First-principles data

Ge-Si cleavage TS with HF2⁻ in water, GeH2(SiH3)-SiH3 cluster model of SiGe, 4 further explicit waters, etchant at 1 mol/L, direct path with no adduct; at this point: Ge-F forms, Ge-Si breaks and H transfer
functional: ωB97M-V/SMD//B3LYP-D4
Ge-Si Wiberg bond order (bond to the leaving group): 0.16
intrinsic atomic orbital charge on the central Ge: 0.63 e
intrinsic atomic orbital charge on the leaving Si: -0.04 e
Ge-F Wiberg bond order (forming bond): 0.49

fifth transition state in the aqueous oxidation of the Ge-Si bond of GeH(OH)2-SiH3 (a cluster model of SiGe) by H2O2 with F⁻, 3 further explicit waters, etchant at 1 mol/L, its parts already together, multistep oxidation; at this point: Ge-O forms, O-O breaks and 2 H transfers
functional: ωB97M-V/SMD//B3LYP-D4
Ge-Si Wiberg bond order (bond to the leaving group): 0.32
intrinsic atomic orbital charge on the central Ge: 0.66 e
intrinsic atomic orbital charge on the leaving Si: 0.87 e
Ge-O Wiberg bond order (forming bond): 0.16

the first transition state in the aqueous cleavage of the Ge-Si bond of GeH(SiH3)2-SiH3 (a cluster model of SiGe) by water (helped by NH3), 3 further explicit waters, etchant at 1 mol/L, direct path with no adduct; at this point: Ge-O forms, Ge-Si breaks and H transfer
functional: ωB97M-V/SMD//B3LYP-D4
Ge-Si Wiberg bond order (bond to the leaving group): 0.49
intrinsic atomic orbital charge on the central Ge: 0.34 e
intrinsic atomic orbital charge on the leaving Si: -0.04 e
Ge-O Wiberg bond order (forming bond): 0.56

transition state 2 in the aqueous-phase scission of the Ge-Si bond of GeH(OH)2-SiH3, a cluster model of SiGe, by the OH⁻ anion accompanied by N(CH3)4⁺, 3 further explicit waters, etchant at 1 mol/L, its parts already together, associative path; at this point: Ge-Si breaks
functional: ωB97M-V/SMD//B3LYP-D4
Ge-Si Wiberg bond order (bond to the leaving group): 0.22
intrinsic atomic orbital charge on the central Ge: 1.40 e
intrinsic atomic orbital charge on the leaving Si: -0.27 e

transition state for hydrolysis of the Ge-Si bond of the GeH2F-SiH3 cluster model of SiGe in water, 3 further explicit waters, in pure water, direct path with no adduct; at this point: Ge-O forms, Ge-Si breaks and 3 H transfers
functional: ωB97M-V/SMD//B3LYP-D4
Ge-Si Wiberg bond order (bond to the leaving group): 0.22
intrinsic atomic orbital charge on the central Ge: 1.17 e
intrinsic atomic orbital charge on the leaving Si: -0.18 e
Ge-O Wiberg bond order (forming bond): 0.73

first intermediate in the aqueous oxidation of the Ge-Si bond of Ge(SiH3)3-SiH3 (a cluster model of SiGe) by H2O2 with NH3, 3 further explicit waters, etchant at 1 mol/L, its parts already together, multistep oxidation; at this point: with the bond whole
functional: ωB97M-V/SMD//B3LYP-D4
Ge-Si Wiberg bond order (bond to the leaving group): 0.92
intrinsic atomic orbital charge on the central Ge: -0.31 e
intrinsic atomic orbital charge on the leaving Si: 0.58 e